Computed values

gas-phase dissociative electron attachment e⁻ + YMe2(OH) → YMe2⁻ + OH; PBE0-D3(BJ)//ωB97X-D3(BJ) (remark: not checked against measurements); thermodynamic threshold (T = 0 K) 4.41 eV
the gas-phase ion-pair formation e⁻ + Ir(Me-amd)(C2H4)2 → Ir(C2H4)2⁺ + Me-amd⁻ + e⁻, Me-amd: N,N'-dimethylacetamidinato; B2GP-PLYP-D3(BJ)//ωB97X-D3(BJ) (remark: not checked against measurements; a ground state's spin is unsure); thermodynamic threshold (T = 0 K) 9.45 eV
gas-phase ion-pair formation e⁻ + Nb(O)Me → NbO⁺ + CH3⁻ + e⁻; B2GP-PLYP-D3(BJ)//ωB97X-D3(BJ) (remark: not checked against measurements); thermodynamic threshold (T = 0 K) 9.72 eV
gas-phase dissociative attachment (e + BCl2(O2CH) → O2CH + BCl2⁻); ωB97M-V//ωB97X-D3(BJ) (remark: not checked against measurements); thermodynamic threshold (T = 0 K) 4.28 eV
electron-induced loss of a singly charged fluorine cation from gas-phase CF3COOH leaving neutral CF2C(O)OH and 2 free electrons, parent molecule: trifluoroacetic acid; r2SCAN-D4//ωB97X-D3(BJ); thermodynamic threshold (T = 0 K) 22.34 eV
gas-phase dissociative electron attachment e⁻ + BMe3(PH3) → BMe2(PH3)⁻ + CH3; ωB97M-V//ωB97X-D3(BJ) (remark: not checked against measurements); thermodynamic threshold (T = 0 K) 3.18 eV
electron-attachment-induced fragmentation of vapor-phase SbI3 into SbI2⁻ and neutral I; B2GP-PLYP-D3(BJ)//ωB97X-D3(BJ) (remark: not checked against measurements; a ground state's spin is unsure); thermodynamic threshold (T = 0 K) 0.00 eV
gas-phase dissociative electron attachment e⁻ + SiMe(OSiH3) → SiMe⁻ + SiH3O; B2GP-PLYP-D3(BJ)//ωB97X-D3(BJ) (remark: not checked against measurements); thermodynamic threshold (T = 0 K) 4.69 eV
gas-phase dissociative ionization e⁻ + AlF3(OMe2) → AlF3⁺ + Me2O + 2 e⁻; B2GP-PLYP-D3(BJ)//ωB97X-D3(BJ) (remark: not checked against measurements); thermodynamic threshold (T = 0 K) 15.93 eV
the gas-phase dissociative ionization e⁻ + MoH(CO) → MoH⁺ + CO + 2 e⁻; PBE0-D3(BJ)//ωB97X-D3(BJ) (remark: not checked against measurements); thermodynamic threshold (T = 0 K) 8.70 eV
electron-induced loss of a singly charged sulfur cation from gas-phase OsS3 leaving neutral OsS2 and 2 free electrons; B2GP-PLYP-D3(BJ)//ωB97X-D3(BJ) (remark: not checked against measurements); thermodynamic threshold (T = 0 K) 15.56 eV
the gas-phase dissociative ionization e⁻ + MoF(OH) → Mo(OH)⁺ + F + 2 e⁻; r2SCAN-D4//ωB97X-D3(BJ) (remark: not checked against measurements); thermodynamic threshold (T = 0 K) 13.15 eV